CMoRuSi (P3m1, #156) by DFT-r2SCAN → ρλ perpendicular to the c-axis 7.492 10⁻¹⁶ Ω m², ρλ along the c-axis 16.89 10⁻¹⁶ Ω m²
Zn2SeTe (P-4m2), at 6 GPa by DFT-PBEsol → ΔV/V0 -8.276 %
rhombohedral antimony (R-3m, #166), +1% isotropic strain within the (0001) plane by DFT-r2SCAN → direction-averaged Drude plasma frequency 2.548 eV, ωp (basal plane) 2.901 eV, free-carrier plasma energy in the c direction 1.630 eV, orientationally averaged ρλ figure of merit 75.14 10⁻¹⁶ Ω m², ρλ perpendicular to the c-axis 59.86 10⁻¹⁶ Ω m², ρλ along the c-axis 153.5 10⁻¹⁶ Ω m²
B2PdW2 (Immm, #71) by DFT-PBEsol → formation energy from the elements -0.26 eV per atom
MgAgAs-type hafnium nickel tin by GW (G₀W₀@LDA) → calculated band gap 0.76 eV [experiment: band gap = 0.22 eV (half-Heusler, approximate, undoped)]
Ge3Si (P-4m2, #115) by Tersoff (force field) → volume 21.9 Å3/atom
Heusler Cu2InTi (Fm-3m, #225) by DFT-PBEsol (remark: without LO-TO splitting) → highest-frequency Γ mode without LO–TO splitting 221 1/cm
Li3Na5Te4 (P-43m, #215) by PET-OMAD-S (machine-learned potential) → bulk modulus K 21 GPa